Computed values

CdIrBr6 in C2/m; r2SCAN+rVV10 shifted to the HSE06 gap; theoretical onset above band gap 0.00 eV; onset of direct absorption at 10 per μm 1.27 eV; direct absorption at 589 nm 17 per μm; efficiency of an ideal solar cell 0.5 μm thick by direct absorption 32.5 %
GdRuO3 perovskite; r2SCAN shifted to the HSE06 gap; theoretical onset above band gap 0.06 eV; onset of direct absorption at 10 per μm 1.90 eV; direct absorption at 589 nm 49 per μm; efficiency of an ideal solar cell 0.5 μm thick by direct absorption 25.9 %
TlAc2US6 in R3; r2SCAN+rVV10 shifted to the HSE06 gap; theoretical onset above band gap 0.15 eV; onset of direct absorption at 10 per μm 2.25 eV; direct absorption at 589 nm 6.3 per μm; efficiency of an ideal solar cell 0.5 μm thick by direct absorption 21.3 %
Ag2MnF6 in P42/mnm; r2SCAN+U shifted to the HSE06 gap; theoretical onset above band gap 0.20 eV; onset of direct absorption at 10 per μm 2.79 eV; direct absorption at 589 nm 0.00 per μm; efficiency of an ideal solar cell 0.5 μm thick by direct absorption 8.5 %
BiGa2AlSe6 in C2/c; r2SCAN+rVV10 shifted to the HSE06 gap; theoretical onset above band gap 0.20 eV; onset of direct absorption at 10 per μm 3.04 eV; direct absorption at 589 nm 0.00 per μm; efficiency of an ideal solar cell 0.5 μm thick by direct absorption 13.1 %
RbMnVI6 in C2; r2SCAN+U+rVV10 shifted to the HSE06 gap; theoretical onset above band gap 0.15 eV; onset of direct absorption at 10 per μm 3.56 eV; direct absorption at 589 nm 3.4 per μm; efficiency of an ideal solar cell 0.5 μm thick by direct absorption 24.6 %
Tl3Tm3NpS8 in R-3m; r2SCAN+rVV10 shifted to the HSE06 gap (remark: 4f levels left out); theoretical onset above band gap 0.61 eV; onset of direct absorption at 10 per μm 3.49 eV; direct absorption at 589 nm 0.013 per μm; efficiency of an ideal solar cell 0.5 μm thick by direct absorption 7.8 %
AgAuF6 in P312; r2SCAN shifted to the HSE06 gap; theoretical onset above band gap 0.06 eV; onset of direct absorption at 10 per μm 1.67 eV; direct absorption at 589 nm 67 per μm; efficiency of an ideal solar cell 0.5 μm thick by direct absorption 29.7 %